Calculated properties

## LaCrCl2F4 (space group I4/mmm), spins alternating (001) planes
PBE0 results
largest spin moment on one atom: 2.577 μB

## Tl2MnSnTe4 (space group I-42m), +2% biaxial strain in the (001) plane
TPSS results
largest spin moment on one atom: 4.213 μB